{"formula": "KGaTe2", "sg": "I-42d", "xc": "r2SCAN+SOC", "calculated VBM–CBM gap [eV]": 1.7}